Within PBEsol, Pb2 S1 Sn1 Te2 (C2/m) is found to have a calculated band gap of 0.00 eV.

Within r2SCAN, C12H16Cl2CuN4O2 (P-1) is found to have a largest spin moment on one atom of 0.604 μB.

Ga5 N2 Sb3 (Cm) was studied in optPBE-vdW, where its density of states within about 0.2 eV of the Fermi level equals 0.104 states/eV per atom.

F6 H1 Pd1 (C2/m) was studied in r2SCAN (remark: doubtful: it includes the strain energy of another functional's geometry), where its formation energy equals -1.24 eV per atom.

Within BLYP, beta-tridymite SiO₂ (+3.6% [1-100]/[0001] shear strain) is found to have a mean electron effective mass of 0.61 electron masses. In experiments on SiO2 (amorphous), the electron mass is 0.5 m_e (film, tunnelling effective mass, thermally grown thin oxide, Fowler-Nordheim tunnelling).

Mn1 Pd9 Ta2 (I4/mmm) (+2.4% uniaxial strain parallel to [100]) was studied in r2SCAN+rVV10 (remark: not the ground state), where its net magnetic moment equals 0.42 μB per atom.

Li1 Nb1 Ru1 Si1 (F-43m) was studied in LDA, where its shear modulus (Hill average) equals 97.85 GPa, its Young's modulus (Hill average) equals 252.7 GPa, its elastic constant C11 equals 282.9 GPa, its elastic constant C12 equals 161.1 GPa and its elastic constant C44 equals 134.4 GPa.

Within MACE-MPA-0+D3(BJ) (machine-learned potential), Y2S2Se (C2/m) is found to have a bulk modulus of 45 GPa.

Within PET-OMat-S (machine-learned potential), Au2 Ni2 Sn3 (Amm2) is found to have a formation energy of -0.01 eV per atom.

Co2 Cu3 Pd2 (Imm2) (in the Co₂Pd₂Ni₃ lattice) was studied in PBEsol, where its mean distance to the nearest neighbour equals 2.504 Å and its mean distance from the Cu site to its 12 nearest neighbours equals 2.546 Å.

Cl2 O1 (I4₁/amd) (at 0.5 gigapascals) was studied in PBEsol+D3, where its calculated band gap equals 0.87 eV.

Within PET-OMat-S (machine-learned potential), MnCo4MgAl2 (Pmmm) is found to have a formation energy of -0.27 eV per atom.

Pd8 W1 (I4/mmm) was studied in r2SCAN, where its formation energy equals -0.12 eV per atom.

Within r2SCAN, Cl1 H1 S1 Ti1 (R3m) is found to have a calculated band gap of 1.55 eV.

Cd3 Hg1 S2 Se2 (R3m) (-0.8% biaxial strain parallel to (11-20)) was studied in PBEsol (remark: doubtful: the gap is so narrow that the bands may be crossed or inverted), where its calculated band gap equals 0.14 eV.

Within PET-OMAD-S (machine-learned potential), As1 In3 Se4 Zn1 (P1) (P1 ordered phase, 44% dissimilar pairs) is found to have a formation energy of -0.47 eV per atom.

Ni7 Rh1 (Fm-3m) (-1.6% biaxial strain parallel to (001)) was studied in r2SCAN, where its net magnetic moment equals 0.75 μB per atom.

Within r2SCAN+SOC, Co1 Ni4 Pt1 W6 (Amm2) (under biaxial strain of -4.5% in the (100) plane, other dimensions fixed) is found to have a density of states within about 0.4 eV of the Fermi level of 0.693 states/eV per atom.

Bi3 In1 S2 Te4 (R3m) was studied in OFR2, where its calculated smallest direct gap equals 0.459 eV.

ordered MgSe₀.₈Te₀.₂ (R3m) was studied in PET-MAD-S 1.6 (machine-learned potential) (remark: without LO-TO splitting), where its highest zone-center phonon frequency equals 329 cm⁻¹.

Within vdW-DF2, Hg1 Li2 S1 Se3 Si1 (P1) (P1 ordered phase, 50% dissimilar pairs) (remark: doubtful: it includes the strain energy of another functional's geometry) is found to have an energy relative to the Cm order with 67% unlike pairs of 10.99 meV/atom.

Within HSE06, Ag1 Ga1 O4 Zn2 (I-42m) (at 16 gigapascals) is found to have a calculated smallest direct gap of 2.368 eV.

Bi4 Ge3 O12 (I4/mmm) (+4.5% uniaxial strain parallel to [110]) was studied in TASK, where its median energy of the optical transitions equals 8.024 eV.

Within r2SCAN, Al3 Re1 Si2 Zr3 (P-62m) (+2% uniaxial strain parallel to [0001]) is found to have a mean transverse strain of -0.602 %.